Computed values

| Compound | Symmetry | Functional | Remark | Hole conductivity effective mass (directional harmonic mean) [m_0] |
|---|---|---|---|---|
| AlCuSeS | Cc, #9 | MS0 | - | 0.648 |
| ordered Sc0.5Al0.25In0.25N | Pm, #6 | r2SCAN meta-GGA | doubtful | 2.096 |